DFT results

amorphous In-Ga-Zn oxide (In:Ga:Zn = 10:1:1), In atom (with a share of the trapped electrons; neighbours O at 2.17, 2.17, 2.21 and 2.22 Å; nearest metal In at 2.96 Å; 1.8 Å from the defect) at an O vacancy holding one H (charge -1; as H on metal; the missing O was bonded to 3 In; nearest metals In at 1.8 Å, In at 2.2 Å, In at 2.2 Å, In at 2.9 Å and In at 3.6 Å) / r2SCAN (remark: not checked against measurements; a learned potential made the glass; it may ionize in a larger cell; metals trap two of the electrons, and in HSE06 such forms are almost never as stable as charge +1; without the cell's charged background, about 0.2 eV higher per unit of positive charge; with the core hole its sign may differ) / initial-state In 1s core-level binding energy shift relative to the In average in the defect-free film 0.11 eV / initial-state In 1s core-level binding energy shift relative to the same atom in the defect-free structure 0.07 eV
amorphous In-Ga-Zn-O (In:Ga:Zn = 3:1:1), In atom (bonded to 4 O; 3.07 Å from the defect) at an O vacancy with one H 3.6 Å away (charge -1; as H on metal; the missing O was bonded to 3 In; the metals nearest to the vacant site are Ga at 1.7 Å, In at 1.7 Å, In at 2.3 Å, In at 3.1 Å and In at 3.1 Å) / r2SCAN (remark: not checked against measurements; a learned potential made the glass; it may ionize in a larger cell; metals trap two of the electrons, and in HSE06 such forms are almost never as stable as charge +1; without the cell's charged background, about 0.2 eV higher per unit of positive charge; with the core hole its sign may differ) / initial-state In 1s core-level binding energy shift relative to the In average in the defect-free film 0.14 eV / initial-state In 1s core-level binding energy shift relative to the same atom in the defect-free structure -0.07 eV